r2SCAN+U gives rhombohedral Mn₃MoO₆ [R-3, No. 148] a calculated Kane energy E_P of the lowest direct interband transition of 0.48 eV, a calculated absorption onset offset E_onset − E_g of 0.21 eV, a birefringence (λ = 589 nm) of 0.252 and an index of refraction at 589 nm of 2.11.

r2SCANh gives orthorhombic InCl₂ [Pnna, No. 52] a magnetization M of 0.0 μB/atom.

DFT-r2SCAN gives orthorhombic Gd₂MgO₄ [Pnma, No. 62] a magnetization M of 0.0 μB/atom.

DFT-r2SCAN predicts that the (3 3 1) cubic Pb₂ZrTiO₆ surface [Fm-3m, No. 225] has an E_surf of 1.1 J/m^2.